Calculations on AlGa4P4As [I-4m2, #119] with HSE yield a computed widest gap near the Fermi level of 2.103 eV and a computed gap between filled and empty levels of 2.103 eV.
Calculations on N substituting for O (next to 1 Hf and 2 Sn) in Hf2SnGeO8 [Pmmm] (1 in 24) with mTASK yield a net spin moment of the cell of 1 μB and a largest spin moment on one atom of 0.663 μB.
Calculations on a neutral antimony vacancy defect (site 1 of 3) in Au5Sb3 [Pmm2, #25] (32 atoms/cell) with GGA-PBEsol yield a density of states within about 0.4 eV of the Fermi level of 0.404 states/eV per atom.
Calculations on TiNb2Ga2 [P4/mbm] with HSEsol yield a density of states within about 0.4 eV of the Fermi level of 0.551 states/eV per atom.